Computed values

*HCHO → *CH$_2$ + *O on Mo(110) predosed with bromine to 6.2 atoms nm⁻², 1.12 nm² surface supercell by optB88-vdW//rev-vdW-DF2 (remark: not checked against measurements) => ΔE$_r$ (each adsorbed species calculated separately) -1.82 eV